Computed values

We ran SevenNet-l3i5 (machine-learned potential) on a substitutional Au impurity at the Mg site (Au_{Mg}) (site 5 of 7) in orthorhombic Al1 Mg14 Zr1 (space group Amm2) (1 out of 28) and found that its energy of substitution is -1.1 eV. We ran r²SCAN on Hf substituting for Nb (next to 3 C and 3 N) in Nb2MoCN2 (space group P3m1) (1 in 8) and found that its energy of substitution is 0.0 eV. We ran HSE on a substitutional Cd impurity at the Bi site (Cd_{Bi}) in rhombohedral Bi2 Ge1 Te4 (space group R-3m) (1 out of 8) (remark: doubtful: it includes the strain energy of another functional's geometry) and found that its energy of substitution is 0.3 eV. We ran AM05 on Ag substituting for Rh in Mg3Rh2PdIn3 (space group P-62m) (1 in 6) (remark: doubtful: it includes the strain energy of another functional's geometry) and found that its energy of substitution is 0.7 eV. We ran HSE on a substitutional Sn impurity at the Sb site (Sn_{Sb}) in NiAs-type CoSb (1 out of 16) and found that its energy of substitution is 0.3 eV. When a substitutional Sb impurity at the Hg site (Sb_{Hg}) in tetragonal Cs1 Hg1 Li1 Te2 (space group I-4m2) (1 out of 5) is calculated with r²SCAN, the energy of substitution is 1.6 eV. When a substitutional Bi impurity at the Te site (Bi_{Te}) (next to 1 As and 2 Sb) in orthorhombic As1 Sb1 Te3 (space group Pnma) (1 out of 24) is calculated with rVV10, the energy of substitution is 0.6 eV. We ran MACE-MPA-0 (machine-learned potential) on a substitutional Sb impurity at the S site (Sb_{S}) in tetragonal Pt2 S1 Se1 (space group P-4m2) (1 out of 8) and found that its energy of substitution is 0.8 eV.